Simulation summary

When SrCuSbS3 [Pbam] is calculated with r2SCAN, the hole mass (along c) is 1.4 m_e, the hole mass (along b) is 1.4 m_e and the hole mass (along a) is 5.9 m_e.